monoclinic FeCo3MgO8 in C2/m was studied in r²SCAN+U, where its electron m* (∥ b) equals 3.3 m0 and its effective electron mass at 18° to the [101] direction equals 37 m0.
Within r²SCAN+rVV10, rhombohedral ordered Ga0.8Al0.2Sb in R3m is found to have a √⟨u²⟩ per Cartesian component for Ga at 298 K of 0.111 Å, a √⟨u²⟩ per Cartesian component for Al at 298 K of 0.109 Å and a √⟨u²⟩ per Cartesian component for Sb at 298 K of 0.103 Å.
Within r2SCAN meta-GGA, the 189Os Mössbauer spectrum of Cs3K2OsO6 in C2/m is found to have an e²qQ for Os of 16.75 mm/s, a principal component of the electric field gradient at the osmium site of 23.5 ×10²¹ V/m² and an asymmetry parameter of the electric field gradient at Os of 0.77.
Fd-3m YIr2(111) on Ibam SiS2(100) was studied in r²SCAN+rVV10, where its interfacial dipole energy equals -0.81 eV.
hexagonal PtPd2Rh in P63/mmc was studied in r2SCAN meta-GGA, where its principal component of the electric field gradient at the platinum site equals -3.92 ×10²¹ V/m² and its asymmetry parameter of the electric field gradient at Pt equals 0.00.
orthorhombic PtFe2Zr6 in Immm was studied in r2SCAN meta-GGA, where its TCW equals 186 K.
197Au Mössbauer spectroscopy of orthorhombic AuCu14Mn in Amm2 was studied in r2SCAN meta-GGA, where its quadrupole splitting ΔEQ of Au equals -0.33 mm/s, its principal component of the electric field gradient at the gold site equals -2.97 ×10²¹ V/m² and its asymmetry parameter of the electric field gradient at Au equals 0.47.
Fd-3m La2Zr2O7(110) on R3m Sb2TeSe2(0001) was studied in r²SCAN+rVV10, where its interfacial dipole energy equals -0.06 eV.